{"compound": "La2Rh4ZnGe3 (lanthanum rhodium zinc germanide)", "space_group": "No. 115", "method": "r2SCAN meta-GGA", "ρλ along the worst axis [×10⁻¹⁶ Ω m²]": 33.2}